DFT results

formula, space group, case, method, remark, result
zircon-type HfO4Si, -, "F–La defect pair (F_{O}–La_{Hf}), charge -1, spin 1/2, about Cs symmetry, nucleus: O with 1 Si at 1.64 Å and 2 Hf at 2.12 to 2.17 Å, 2.88 Å from the atom with the most spin", r2SCAN on HSE06 geometries, this charge is never the stable one; in a test radical the isotropic part was over 25% off the all-electron value, ¹⁷O isotropic hyperfine coupling constant -68.3 MHz; ¹⁷O dipolar hyperfine coupling T (A∥ = a_iso + 2T) -7.80 MHz
"dimerized Si(100) (2×1) with a monolayer of H, one on each dimer atom", -, "F atom (bonded to Si of the surface) of adsorbed atomic F, surface coverage 0.85 nm⁻²", HSE06 ΔSCF on r2SCAN+rVV10 geometries, "its lab check passed, but had no case like this; a bond of the surface opens", "E_B(F 1s) (adsorbate-free surface E_vac = 0, calibrated to one experimental line) 690.11 eV"
clean MgO(100), -, "ordered monolayer of the thiol C8H18S (R-SH → RS* + H*, R = octyl, H* on a surface anion), grafting density 3.79 molecules/nm², 1 per simulation cell", rev-vdW-DF2, "not checked against measurements; protons moved, so the layer isn't quite the equation's product", monolayer formation energy per molecule from the uncoated substrate and the vapor (negative values favorable) -1.07 eV; area-normalised energy of reaction between the uncoated substrate and the vapour (negative when exothermic) -4.1 eV/nm²
beta-Ga2O3, -, "interstitial Ni atom (Ni_{i}), q = +2, S = 2/2, n_def = 1×10²⁰ cm⁻³, without phonon–carrier scattering, orientational average", r2SCAN + T-matrix and Boltzmann transport, this method missed its lab check on dopants that give free carriers; the defect's scattering is probably a little low; leaves out scattering by the defect's spin or reorientation, phonon thermal conductivity at 300 K including only the defect's force-constant perturbation and not its mass 14.2 W/(m K)
o-HfO2, "Pca21, orthorhombic", "H–O defect pair (H_{i}–O_{i}), charge -1, at a 3-fold site of O, C1 symmetry, local vibrational mode: the 2nd highest of 3, a bend or wag of H across its bond to O", DFT (r2SCAN), -, fractional contribution of the defect's hydrogen atom to the kinetic energy of the mode 0.94; fractional contribution of the defect's oxygen atom to the kinetic energy of the mode 0.05
(CH3)2NNH2* → CH3N(CH2)NH2* + H* on Rh(111) already carrying 3.0 × 10¹⁴ CH2CHCH2/cm², -, lateral cell area: 1.01 nm², harmonic transition-state theory on optB88-vdW//rev-vdW-DF2, "the same calculation in rev-vdW-DF2 missed its lab check on clean surfaces' barriers; the barrier may be too high, as the path starts above the reactants' lowest state; the layer rearranges into a higher form than its reference, and a lower one may exist; may be too fast, as any rise to the separated fragments isn't counted", log10 k_fwd (s⁻¹) at 200 °C 3.2; log10 k_fwd (s⁻¹) at 300 °C 5.0; log10 k_fwd (s⁻¹) at 400 °C 6.2
gaseous Ru(CO)2(tBu-dad), -, "name: dicarbonyl(1,4-di-tert-butyl-1,4-diazabutadiene)ruthenium", ωB97X-D3(BJ), a ground state's spin is unsure, "Hirshfeld charge on Ru 0.34 e; Hirshfeld charge on each CO ligand -0.09 e; Hirshfeld charge on the 1,4-di-tert-butyl-1,4-diazabutadiene ligand -0.14 e; Ru Hirshfeld spin population 1.00; Hirshfeld spin population on each CO ligand 0.04; Hirshfeld spin population on the 1,4-di-tert-butyl-1,4-diazabutadiene ligand 0.92"
V_Ge near the SiO2/Si0.75Ge0.25(110) interface with Si0.75Ge0.25 coherently strained to Si, -, "6.8 Å from interface 1 on the Si0.75Ge0.25 side, at a site with 1 Ge and 3 Si nearest neighbours", DFT (r2SCAN), one site in one model; a nearby site is lower; a lower state of another sort isn't counted; the same calculation in HSE06 missed its lab check, "trap energy E_T − E_V for the 0/-1 transition, with respect to the Si0.75Ge0.25 valence band 0.27 eV; trap energy E_T − E_V for the -1/-2 transition, with respect to the Si0.75Ge0.25 valence band 0.33 eV"
reaction of H3PO4 with HfF3–OHf(OH)3 (model compound for HfO2) that cleaves the Hf–O linkage in aqueous solution, -, "with 3 extra explicit water molecules and 1 M etchant, route where the new group first attaches to the metal", ωB97M-V/SMD//B3LYP-D4, "this method missed its lab check; the metal has fewer neighbors than in many solids, so may react far more easily than its film; the metal may hold too few waters; ωB97M-V's barriers on metals are below measured ones; forms with a further bridge, which can be much lower, were left out", "gas-phase electronic contribution to ΔG‡ at 25 °C 65.7 kJ/mol; solvation contribution to the Gibbs free energy of activation (implicit solvent, 25 °C) -5.9 kJ/mol; ΔZPE term of the free-energy barrier ΔG‡ at 25 °C -6.5 kJ/mol; thermal enthalpy contribution to ΔG‡ at 25 °C -0.7 kJ/mol; entropy term (-TΔS) of the free energy barrier at 25 °C 0.5 kJ/mol"
gas-phase dissociative electron attachment e⁻ + GaMe2(iPr-amd) → GaMe2⁻ + iPr-amd, -, "iPr-amd: N,N'-diisopropylacetamidinato", PBE0-D3(BJ)//ωB97X-D3(BJ), not checked against measurements, thermochemical threshold at 0 K 3.28 eV
the reaction HfF2* + H* → HfF* + HF* on Si-terminated HfSi(210) (axes b < c < a), -, -, rev-vdW-DF2, this method puts whole depositions too far uphill, "surface reaction energy ΔE, each adsorbate in its own cell 2.32 eV"
cubic C, "Fd-3m, cubic", "Mg–Si defect pair (Mg_{C}–Si_{C}), charge +1, spin 1/2, about Cs symmetry, nucleus: Mg with 9 C at 1.82 to 2.12 Å and 1 Si at 2.23 Å, part of the defect, 1.85 Å from the atom with the most spin", r2SCAN on HSE06 geometries, probably depends on the cell's size, ²⁵Mg quadrupolar coupling constant C_Q -8.46 MHz; spin-up minus spin-down electron count in the atom's Voronoi cell 0.018 electrons
"chlorinated rutile TiO2(110), with 2.6 terminal Cl and 2.6 bridging Cl per nm²", -, "recoil ejection of TiCl from the surface, kick along the outward normal to the group TiCl as a whole, which has 5 Ti-O bonds to the surface and whose Ti lies 2.21 Å below the highest atom, 1.15 nm² cell at 0 K", r2SCAN molecular dynamics, not checked against measurements, "estimated residual outward kinetic energy of TiCl after escape, for a recoil energy of 23.34 eV 0.27 eV"
α-cristobalite SiO2(101) surface with 4.9 single silanol groups per nm², -, "band of the bend of OH bonded to Si (mixed with the Si-O stretch of OH bonded to Si; motion of the slab's own bonds; 3 modes per cell) at the reacting site before the step O-HfBr3* + H2O → O-HfBr2(OH)* + HBr (earlier: HfBr4 binds at O-H and loses Br as HBr), A_cell = 1.6 nm²", DFT (PBEsol), "not checked against measurements; less sure, as it couples to atoms that were held; rough, from few k-points", in-plane IR intensity per cell (x + y) 600 km/mol
Ir(CH2CHCH2)3 adsorbed on Ir(211) precovered with 7.7 CO per nm², -, 1.82 nm² cell, rev-vdW-DF2, -, q_Bader(ads) 0.26 e; Δφ on adsorption -0.81 eV; highest harmonic wavenumber of the adsorbate 3136 cm-1
Nb, Im-3m, dissolved Hf, RPBE on r2SCAN geometries, the same calculation in r2SCAN missed its lab check on differences between solutes, "equilibrium E_a for diffusion via vacancies, from the ground-state site 2.88 eV"